Simulation summary

Q: What does TM give for the point defect Ga_Sn (site 4 of 6) in trigonal Sn6Au2NiPd6 (P3m1) (1 in every 18 substituted) (remark: doubtful: it includes the strain energy of another functional's geometry)?
A: The substitution energy is -0.21 eV.

Task: estimate the optB86b-vdW result for the point defect P_As (site 5 of 7) in monoclinic Ga6InAs7 (Cm) (1 in every 21 substituted) (remark: doubtful: it includes the strain energy of another functional's geometry).
Answer: substitution energy -0.10 eV

Q: What does HSE06 hybrid DFT give for the point defect Si_C in triclinic RbC2O2 (P-1) (1 in every 12 substituted) (remark: doubtful: it includes the strain energy of another functional's geometry)?
A: The substitution energy is 0.07 eV.

Q: What does r²SCAN+D3(BJ)+SOC give for the point defect Mo_W (site 2 of 3) in orthorhombic W3TaN4 (Pmm2) (1 in every 12 substituted) (remark: doubtful: it includes the strain energy of another functional's geometry)?
A: The substitution energy is -0.65 eV.

Q: What does HSE06+D3(BJ) give for Cl substituting for S (site 4 of 5) in Hf2TaS5Te (P3m1) (1 in 20)?
A: The substitution energy is 0.27 eV.

Q: What does PET-OMat-S (machine-learned potential) give for the point defect P_As in tetragonal Ni9Hf2As (P4/mmm) (1 in every 4 substituted)?
A: The substitution energy is -0.30 eV.

Q: What does DFT-LDA give for the point defect Zn_Mg (next to 3 Se and 1 Te) in monoclinic Cd4Mg2Se3Te3 (Cm) (1 in every 6 substituted) (remark: doubtful: it includes the strain energy of another functional's geometry)?
A: The substitution energy is 1.54 eV.

Task: estimate the DFT (PBEsol) result for O substituting for N (site 3 of 4) in InAl2N2P (Cm) (1 in 12).
Answer: substitution energy -1.47 eV

Task: estimate the BEEF-vdW result for the point defect Ni_Pt (4-fold site) in orthorhombic CuPt3Y2Ge4 (C222) (1 in every 9 substituted) (remark: doubtful: it relaxed to a cell whose proportions differ from the given one's by over 8%).
Answer: substitution energy 0.48 eV

Task: estimate the SevenNet-l3i5 (machine-learned potential) result for the point defect Cu_Cr in rhombohedral CrMo7 (R-3m) (1 in every 4 substituted).
Answer: substitution energy 1.05 eV

Q: What does DFT-LDA give for the point defect Sb_Al in rhombohedral perovskite AlBiO3 (1 in every 8 substituted) (remark: doubtful: it includes the strain energy of another functional's geometry)?
A: The substitution energy is 7.50 eV.

Task: estimate the DFT (PBEsol) result for Ti substituting for Te in TeO3 (R-3c) (1 in 8).
Answer: substitution energy -2.82 eV